Simulation summary

We ran r2SCAN on HSE06 geometries on a pair made of a Ti dopant on a Hf site and a S dopant on an O site (TiHf–SO) in baddeleyite-type hafnium(IV) oxide (charge +1, spin 1/2, on the O site with 3 Hf at a mean 2.08 Å, about C1 symmetry, nucleus: Hf with 6 O at 2.07 to 2.19 Å and 1 S at 2.49 Å, 2.49 Å from the atom with the most spin) (remark: this charge is never the stable one) and found that its net spin on the atom (in its Voronoi cell) is -0.002 electrons.

When a Tc dopant on a Si site (TcSi) in 4H-carborundum (4H polytype, charge +1, spin 1, on the quasi-cubic site of Si, about C3v symmetry, nucleus: Tc with 4 C at 1.97 to 1.99 Å, part of the defect and with the most spin) is calculated with HSE06 hybrid DFT, the net spin on the atom (in its Voronoi cell) is 1.572 electrons, the net s spin on the atom (in its PAW sphere) is 0.010 electrons, the net p spin on the atom (in its PAW sphere) is -0.006 electrons, the net d spin on the atom (in its PAW sphere) is 1.460 electrons and the net f spin on the atom (in its PAW sphere) is -0.001 electrons.